| Compound | System | Functional | Remark | Isotropic ⁷⁵As hyperfine coupling a [MHz] | Axial ⁷⁵As hyperfine coupling b (A∥ = a + 2b) [MHz] |
|---|---|---|---|---|---|
| zinc-blende GaAs | tantalum at an interstitial site (Ta_i), charge +2, spin 3/2, about Td symmetry, nucleus: As with 4 Ga at 2.37 to 2.47 Å, 5.05 Å from the atom with the most spin, mean of 4 alike | PBEsol on HSE06 geometries | the isotropic part lacks core polarization; in a test radical the isotropic part was over 25% off the all-electron value | 12.6 | 0.67 |